Within DFT (r2SCAN), Al$_{2}$CuRe (#119) is found to have a net moment of 0.00 μB/atom. Ti5Sn2H8 (P4/mmm) was studied in DFT-PBEsol, where its net moment equals 0.00 μB/atom.